Simulation summary

Hf3ZrNb2N6 (P3m1), -1.2% biaxial strain in the (0001) plane by DFT (r2SCAN) -> electronic DOS in a window of about ±0.4 eV centered on the Fermi energy 0.356 states/eV per atom, average in-plane stress (σxx + σyy)/2 (tensile > 0) -5.309 GPa